Simulation summary

compound; space group; system; functional; result
(10-10)-oriented FePtSbO6 surface; P-31c; top layer half a plane of Fe2O4, then PtSbO4; r²SCAN+U; "outer atoms move out from slab middle (O) 0.00 Å; outer atoms move out from slab middle (Fe) -0.36 Å"
(010)-oriented wurtz-stannite Cu2FeSiS4 surface; -; top layer Cu2S2, then SiS; r2SCAN meta-GGA; "outer atoms move out from slab middle (Cu) -0.56 Å; outer atoms move out from slab middle (S) 0.10 Å"
Gd4Hf3O12; P-1; (1-20) surface, ending in O over O, O and O; r2SCAN meta-GGA; outer atoms move out from slab middle (O) -0.40 Å
Sr-In-Ga compound Sr11In3Ga4; Fm-3m; (110) face, top layer 2 In, then 2 Sr and 4 Sr; r2SCAN meta-GGA; outer atoms move out from slab middle (In) -0.64 Å
Pb2ZrTiO6 (PZT 50/50); P4mm; (110) face, top layer half a plane of Pb2O2, then ZrTiO4; r2SCAN meta-GGA; "outer atoms move out from slab middle (Pb) -0.09 Å; outer atoms move out from slab middle (O) 0.04 Å"
MnNbO4; C2/m; (010) surface, ending in MnNbO4 over MnNbO4; r²SCAN+U; "outer atoms move out from slab middle (Mn) 0.13 Å; outer atoms move out from slab middle (Nb) -0.07 Å"
CdZnTe2 (cadmium zinc telluride); I-42d; (110) face, top layer Te, then CdZn; r²SCAN+rVV10; outer atoms move out from slab middle (Te) 0.21 Å
V3S; I-42m; (110) surface, ending in V over 2 V; r2SCAN meta-GGA; outer atoms move out from slab middle (V) -0.39 Å
Pd5InSe (palladium indium selenide); P4/mmm; (101) face, top layer half a plane of Pd, then Pd and Pd; r2SCAN meta-GGA; outer atoms move out from slab middle (Pd) -0.36 Å
Ba6In5N (barium indium nitride); R-3c; (0001) face, top layer half a plane of In, then 3 Ba; r2SCAN meta-GGA; outer atoms move out from slab middle (In) -0.15 Å
In2Te3 (indium(III) telluride); Imm2; (010) face, top layer In, then Te; r²SCAN+rVV10; outer atoms move out from slab middle (In) -0.41 Å
(110)-oriented wurtz-stannite Ag2CdGeS4 surface; -; top layer Cd, then S; r2SCAN meta-GGA; outer atoms move out from slab middle (Cd) -0.73 Å